{"formula": "cubic AlAs", "case": "substitutional C impurity at the Al site, defect charge of -1", "xc": "r2SCAN", "nearest-neighbor C–As distance (4 As atoms) [Å]": 2.23, "radial force constant kr between C and each of its 4 nearest As neighbours [eV/Å²]": 2.6}
{"formula": "cubic AsB", "sg": "F-43m", "case": "substitutional C impurity at the B site, neutral charge state with 1 unpaired electron", "xc": "r2SCAN", "remark": "rough, as its electronic state depends on the k-points", "minimum carbon–arsenic separation r_min [Å]": 2.06, "interatomic distance r between C and its 2nd–4th closest As atoms [Å]": 2.08}